{"compound": "substrate-free Hf0.5Zr0.5O2 film 6 cation layers thick, cut parallel to the (101) plane of the tetragonal P42/nmc crystal", "system": "indexed on a 3.6 × 3.6 × 5.2 Å cell, Hf and Zr in alternate planes, with 2 H2O taken up on each face, doped with 1 Sr for Hf and 1 O vacancy per 45 Å² cell, dopants in the outermost cation layer at the face with the higher vacuum level before doping", "method": "LDA on r2SCAN+rVV10 geometries", "remark": "not checked against measurements; sensitive to the arrangement of H", "doping-induced shift in the vacuum-level offset (high-E_vac side minus low-E_vac side, as assigned before doping) [eV]": -1.59}
{"compound": "substrate-free film of 7 cation layers cut parallel to (0001) from a wurtzite-type AlN crystal (P63mc)", "system": "2×2 slab, 3 OH⁻ on the positive face and 3 H⁺ on the negative face, 1 Ga on the Al sublattice per 33 Å² cell, in the outermost cation layer next to the H⁺-covered face", "method": "LDA on r2SCAN+rVV10 geometries", "remark": "not checked against measurements; sensitive to the arrangement of H", "vacuum-level step change ΔΔE_vac (doped minus undoped, positive minus negative side of the polarisation) [eV]": -0.02}